Computed values

At the r2SCAN+rVV10 level, (001)-oriented polar orthorhombic Hf0.5Zr0.5O2 (space group Pca2_1) between short-circuited titanium-terminated TiN(111) electrodes (8 cation planes thick, ordered alloy, rock-salt TiN strained to fit the film, abrupt single-domain model, polarization counted from cubic fluorite, with 1/2 O added and 1/2 H added for each outermost cation at its top interface, polarized toward the top interface) (remark: the same calculation in HSE06 missed its lab check) shows an electron barrier (interface that the polarization points away from) of 0.96 eV, an electron barrier (interface that the polarization points toward) of 1.01 eV, a hole barrier (interface that the polarization points away from) of 3.67 eV and a hole barrier (interface that the polarization points toward) of 3.61 eV.

According to PBEsol with a finer k-mesh on r2SCAN+rVV10 geometries, a ferroelectric o-phase (Pca21) Hf0.5Zr0.5O2 (001) layer between two grounded W (110) contacts (film of 8 cation layers, cation-ordered alloy, lattice-matched bcc W, sharp interfaces and one domain, cubic fluorite as the P = 0 reference, first metal plane of the top electrode made of Mo, P down, away from the top interface) (remark: the same calculation in HSE06 missed its lab check) has an electron barrier (interface that the polarization points away from) of 1.38 eV, an electron barrier (interface that the polarization points toward) of 1.76 eV, a hole barrier (interface that the polarization points away from) of 2.67 eV and a hole barrier (interface that the polarization points toward) of 2.29 eV.

At the r2SCAN+rVV10 level, a ferroelectric o-phase (Pca21) ZrO2 (001) layer between two grounded Mo (110) contacts (8 cation planes thick, bcc Mo strained to fit the film, abrupt single-domain model, polarization counted from cubic fluorite, with 1/2 F added for each outermost cation at its top interface, polarized toward the top interface) (remark: the same calculation in HSE06 missed its lab check) shows an electron barrier (interface that the polarization points away from) of 1.41 eV, an electron barrier (interface that the polarization points toward) of 1.54 eV, a hole barrier (interface that the polarization points away from) of 2.99 eV and a hole barrier (interface that the polarization points toward) of 2.86 eV.

At the PBEsol on r2SCAN+rVV10 geometries level, a metal-ferroelectric-metal stack of (001)-oriented Pca2_1 Hf0.5Zr0.5O2 and Si-terminated CoSi2(001) at zero bias (8 cation planes thick, ordered alloy, fluorite-type CoSi2 strained to fit the film, abrupt single-domain model, polarization counted from cubic fluorite, with 1/2 O removed and 1/2 F added for each outermost cation at its top interface, polarized away from the top interface) (remark: the same calculation in HSE06 missed its lab check; the electrode is strained by up to 5.1%) shows an electron barrier (interface that the polarization points away from) of 0.96 eV, an electron barrier (interface that the polarization points toward) of 1.28 eV, a hole barrier (interface that the polarization points away from) of 3.07 eV and a hole barrier (interface that the polarization points toward) of 2.75 eV.